DFT results

Within PBE+D3(BJ), InGa3Se4 (space group Pm) is found to have an avg. distance from In to its 4 NNs of 2.623 Å and an avg. distance from Ga to its 4 NNs of 2.496 Å.
Al2Ga7InAs10 (space group #6) was studied in GGA-PBE, where its avg. distance from In to its 4 NNs equals 2.616 Å and its avg. distance from Ga to its 4 NNs equals 2.496 Å.
InScY2Ba4Se10 (space group #8) was studied in r²SCAN, where its avg. distance from In to its 4 NNs equals 2.631 Å and its avg. distance from Sc to its 4 NNs equals 2.632 Å.
GaIn3P3As (space group #8) was studied in GGA-PBE, where its avg. distance from In to its 4 NNs equals 2.596 Å.
AlInS3 (space group #8) was studied in GGA-PBEsol, where its avg. distance from In to its 4 NNs equals 2.503 Å.
Within r²SCAN, InGaAl10As12 (space group Amm2) is found to have an avg. distance from In to its 4 NNs of 2.606 Å.
Within GGA-PBEsol, AlInPAs (space group Pm) is found to have an avg. distance from In to its 4 NNs of 2.572 Å and an avg. distance from Al to its 4 NNs of 2.431 Å.
Within GGA-PBEsol, ScInGa2N4 (space group Pm) is found to have an avg. distance from In to its 4 NNs of 2.142 Å and an avg. distance from Sc to its 4 NNs of 2.083 Å.
Within PBE+D3(BJ), Ga2In3AlSe4S2 (space group #8) is found to have an avg. distance from In to its 4 NNs of 2.656 Å and an avg. distance from Al to its 4 NNs of 2.412 Å.
Within GGA-PBEsol, AlGaInPAs2 (space group #9) is found to have an avg. distance from In to its 4 NNs of 2.595 Å and an avg. distance from Ga to its 4 NNs of 2.429 Å.
Al5GaInPAs6 (space group #8) was studied in GGA-PBE, where its avg. distance from In to its 4 NNs equals 2.634 Å and its avg. distance from Ga to its 4 NNs equals 2.489 Å.
Within GGA-PBE, Al2GaInN4 (space group #6) is found to have an avg. distance from In to its 4 NNs of 2.134 Å and an avg. distance from Ga to its 4 NNs of 1.991 Å.
Within r²SCAN, Ga6InAlN8 (space group #8) is found to have an avg. distance from In to its 4 NNs of 2.111 Å and an avg. distance from Al to its 4 NNs of 1.907 Å.
In2GaSb3 (space group Cc) was studied in r²SCAN, where its avg. distance from In to its 4 NNs equals 2.831 Å.